Simulation summary

DFT (r2SCAN) gives antiperovskite Ca3OSn (ε_biax = -0.75% in the (111) plane) an energy relative to the unstrained cell of 1.195 meV/atom and a mean in-plane stress, positive in tension of -1.161 GPa.

DFT-PBEsol predicts that InS in Pnnm, no. 58 (ε_biax = +1% in the (100) plane) has an energy relative to the unstrained cell of 0.886 meV/atom and a mean in-plane stress, positive in tension of 0.622 GPa.

DFT (r2SCAN) predicts that HfO3Sr in R-3, no. 148 (ε_biax = +1% in the (0001) plane) has an energy relative to the unstrained cell of 2.791 meV/atom and a mean in-plane stress, positive in tension of 2.997 GPa.

DFT-PBEsol predicts that AsIn7N2P4 in R3m, no. 160 ([11-20] axis strained uniaxially by -0.75%) has an energy relative to the unstrained cell of 0.343 meV/atom and a uniaxial stress, positive in tension of -0.649 GPa.

DFT-PBEsol predicts that ilmenite CdO3Sn in R-3, no. 148 ((10-10) biaxial strain, ε_∥ = +2.4%, ε_⊥ = 0) has an energy relative to the unstrained cell of 13.61 meV/atom and a mean in-plane stress, positive in tension of 6.617 GPa.

MACE-MPA-0 (machine-learned potential) predicts that BaBiO6Pt in P312, no. 149 ([11-20] axis strained uniaxially by +1%) has an energy relative to the unstrained cell of 0.429 meV/atom and a uniaxial stress, positive in tension of 0.806 GPa.

DFT (r2SCAN) predicts that Ir4P4Te3S in R3 (-3% biaxial strain in the (0001) plane) has an energy relative to the unstrained cell of 32.82 meV/atom and a mean in-plane stress, positive in tension of -10.30 GPa.

r2SCAN+D3(BJ) predicts that In4SSe3 in R3m, no. 160 (ε_biax = -1% in the (0001) plane) has an energy relative to the unstrained cell of 1.609 meV/atom and a mean in-plane stress, positive in tension of -0.916 GPa.

WC gives BaCO3 in R3m, no. 160 ((0001) biaxial strain, ε_∥ = +1%, ε_⊥ = 0) an energy relative to the unstrained cell of 1.593 meV/atom and a mean in-plane stress, positive in tension of 1.684 GPa.

rigid-ion Morse (force field) gives rock-salt SrO in Fm-3m (+0.5% uniaxial strain along [110]) an energy relative to the unstrained cell of 0.116 meV/atom and a uniaxial stress, positive in tension of 0.437 GPa.

PBEsol+D3(BJ) gives Zn4AsPN6 in Cm (+2% biaxial strain in the (010) plane, other dimensions held) an energy relative to the unstrained cell of 11.08 meV/atom and a mean in-plane stress, positive in tension of 7.927 GPa.

PET-OMat-S (machine-learned potential) predicts that BaBr5SbSr3 in Imm2, no. 44 (ε_biax = -2.4% in the (010) plane) has an energy relative to the unstrained cell of 6.788 meV/atom and a mean in-plane stress, positive in tension of -1.213 GPa.

SG4 gives CoGeIrTi in I-4m2, no. 119 ([001] axis strained uniaxially by +1%) an energy relative to the unstrained cell of 0.943 meV/atom and a uniaxial stress, positive in tension of 2.499 GPa.

GFN1-xTB (tight binding) gives Al2GaInP4 in P-42m, no. 111 ([001] axis strained uniaxially by +1.6%) an energy relative to the unstrained cell of 1.085 meV/atom and a uniaxial stress, positive in tension of 0.981 GPa.

spline MEAM (force field) predicts that bct Si in I4/mmm, no. 139 (+1.5% [001] uniaxial strain, lateral dimensions fixed) has an energy relative to the unstrained cell of 3.015 meV/atom and a uniaxial stress, positive in tension of 3.018 GPa.

DFT-PBEsol gives HgO8W2Zn3 in P1, no. 1 (+2.4% [001] uniaxial strain, lateral dimensions fixed) an energy relative to the unstrained cell of 2.113 meV/atom and a uniaxial stress, positive in tension of 1.987 GPa.

PET-MAD-S 1.6 (machine-learned potential) predicts that Al3GaN4 in C2/m, no. 12 ((001) biaxial strain, ε_∥ = -1.5%, ε_⊥ = 0) has an energy relative to the unstrained cell of 7.816 meV/atom and a mean in-plane stress, positive in tension of -10.14 GPa.

WC gives K2NiF4-type Ba2O4Zr (+2.25% [110]/[001] shear strain) an energy relative to the unstrained cell of 1.262 meV/atom and a shear stress of 1.077 GPa.

PET-OMAD-S (machine-learned potential) predicts that AgAlS2 in P3m1, no. 156 (ε_biax = +0.75% in the (11-20) plane) has an energy relative to the unstrained cell of 0.901 meV/atom and a mean in-plane stress, positive in tension of 1.146 GPa.

DFT-PBEsol predicts that Mg2SeTe3Zn2 in R3m, no. 160 ([11-20] axis strained uniaxially by -1%) has an energy relative to the unstrained cell of 0.469 meV/atom and a uniaxial stress, positive in tension of -0.524 GPa.

DFT (r2SCAN) gives Cd4HgSTe4 in R3m, no. 160 ((0001) biaxial strain, ε_∥ = +1.6%, ε_⊥ = 0) an energy relative to the unstrained cell of 5.065 meV/atom and a mean in-plane stress, positive in tension of 1.467 GPa.

DFT (r2SCAN) gives Ag2Al2Se3Te in C2, no. 5 (ε_biax = -1% in the (001) plane) an energy relative to the unstrained cell of 1.071 meV/atom and a mean in-plane stress, positive in tension of -0.658 GPa.

SevenNet-0 (machine-learned potential) predicts that AgCdCuSe4Si in I-4, no. 82 ([110] axis strained uniaxially by +1.2%) has an energy relative to the unstrained cell of 0.459 meV/atom and a uniaxial stress, positive in tension of 0.493 GPa.

AM05 gives F6LiTlZr in P312, no. 149 (ε_biax = +1.5% in the (0001) plane) an energy relative to the unstrained cell of 1.303 meV/atom and a mean in-plane stress, positive in tension of 0.734 GPa.

DFT (r2SCAN) gives wurtzite MgSe in P63mc, no. 186 ([1-100] axis strained uniaxially by +0.75%) an energy relative to the unstrained cell of 0.221 meV/atom and a uniaxial stress, positive in tension of 0.371 GPa.

GFN1-xTB (tight binding) gives C6NbTi5 in P-3m1, no. 164 ([0001] axis strained uniaxially by -1.5%) an energy relative to the unstrained cell of 2.254 meV/atom and a uniaxial stress, positive in tension of -5.071 GPa.

DFT-PBEsol gives Ca3OSi in Imma, no. 74 (ε_biax = -1% in the (001) plane) an energy relative to the unstrained cell of 1.862 meV/atom and a mean in-plane stress, positive in tension of -1.504 GPa.

PET-OMAD-S (machine-learned potential) predicts that BGaP2 in P3m1, no. 156 ([1-100] axis strained uniaxially by +1%) has an energy relative to the unstrained cell of 0.720 meV/atom and a uniaxial stress, positive in tension of 1.487 GPa.

PET-OMat-S (machine-learned potential) predicts that B3P2Sb in Imm2, no. 44 ([100] axis strained uniaxially by +1.2%) has an energy relative to the unstrained cell of 1.614 meV/atom and a uniaxial stress, positive in tension of 3.141 GPa.

rVV10 predicts that rock-salt PbSe (+2.25% [110]/[001] shear strain) has an energy relative to the unstrained cell of 0.810 meV/atom and a shear stress of 0.374 GPa.

SevenNet-0 (machine-learned potential) gives FeSi-type RuSi (ε_biax = +0.75% in the (001) plane) an energy relative to the unstrained cell of 0.691 meV/atom and a mean in-plane stress, positive in tension of 1.134 GPa.

WC gives CaO2 in C2/c, no. 15 ([010] axis strained uniaxially by +3%) an energy relative to the unstrained cell of 4.242 meV/atom and a uniaxial stress, positive in tension of 3.755 GPa.